First-principles data

Formula	Space group	System	Theory	Remark	Result
manganese aluminum carbide Mn₂AlC	P6₃/mmc, hexagonal	-	DFT (r2SCAN)	-	formation energy -0.20 eV atom⁻¹
Cu1 Li1 N4 P2	I-4, tetragonal	(101) facet	DFT (r2SCAN)	may be polar	surface energy σ 1.97 J m⁻²
Cs₁₅Au₁₆ intermetallic	Pmm2, orthorhombic	-	DFT (r2SCAN)	-	volume 41.1 Å^3/atom
MgB3N3Se	P-3	-	derived from diffusion Monte Carlo on cohesion (with LDA's fixed nodes) and from the RPA on formation and cohesion (on r²SCAN's orbitals)	-	amount by which the random phase approximation underestimates the cohesive energy 0.30 eV atom⁻¹
Y2IrSe5	Pbam	-	r²SCAN+rVV10	-	net magnetic moment μ 0.00 μB per atom
Al2 Be1 P4 Si1	I-4, tetragonal	-	DFT (r2SCAN)	-	volume 18.6 Å^3/atom
Ge1 Mg1 Mn3 Se2	P4/nmm, tetragonal	-	hybrid DFT (HSE06)	-	computed Eg 1.08 eV
cesium europium magnesium fluoride CsEuMgF₆	Imma, orthorhombic	-	hybrid DFT (HSE06)	-	computed Eg 4.56 eV